1. InGaZnO$_4$ in the amorphous state, O atom (bonded to 2 In, 1 Ga and 1 Zn; 3.52 Å from the defect) at an O vacancy (charge +2; the missing O was bonded to 2 In and 1 Zn; nearest metals Zn at 2.0 Å, In at 2.1 Å, In at 2.3 Å, Zn at 2.7 Å and Zn at 3.1 Å): r²SCAN (remark: not checked against measurements; a learned potential made the glass; without the cell's charged background, about 0.2 eV higher per unit of positive charge; with the core hole its sign may differ) initial-state O 1s binding energy relative to the average for oxygen in the defect-free film 0.26 eV, initial-state O 1s core-level shift (CLS) from the same atom's binding energy in the pristine structure 0.14 eV